Computed values

| crystal | space group | system | method | result | experimental value |
|---|---|---|---|---|---|
| ZrSnBr8 | P2 | - | HSE06+BSE | ground-state direct-exciton binding energy 1.343 eV; energy of the lowest optically active exciton 2.195 eV | - |
| SrCoO6Br | P312 | +1% uniaxial strain along [0001] | HSE06+BSE | ground-state direct-exciton binding energy 1.075 eV; energy of the lowest optically active exciton 2.149 eV | - |
| Li4HF3 | Pm-3m | - | HSE06+BSE | ground-state direct-exciton binding energy 1.663 eV; energy of the lowest optically active exciton 6.960 eV; index of refraction n at a wavelength of 589 nm accounting for electron-hole attraction 1.602 | - |
| alpha-cristobalite silicon(IV) oxide | P41212 | +1% biaxial strain in the (100) plane | HSE06+BSE | ground-state direct-exciton binding energy 1.346 eV; index of refraction n at a wavelength of 589 nm accounting for electron-hole attraction 1.536 | unstrained SiO2 (α-cristobalite, P41212): refractive index 1.484 (at 589.2 nm); unstrained SiO2 (α-quartz, P3121): exciton binding energy 0.6 eV (single crystal, approximate, absorption edge minus first exciton peak) |